Formula  Case  Method  Remark  Length of the shortest titanium–bromine bond [Å]  max. Ti-Br bond distance [Å]  d(Ti–O_surf) [Å]  Vertical offset Δz from the highest non-H atom of the pre-adsorption surface [Å]
α-cristobalite SiO2(101) with 2.4 OSiMe3 and 2.4 OH per nm²  Ti atom (bonded to 4 Br, and to O of the surface) of intact adsorbed TiBr4, coverage 0.61 per nm²  r2SCAN+rVV10  one of several forms of this termination  2.32  2.40  2.27  -1.3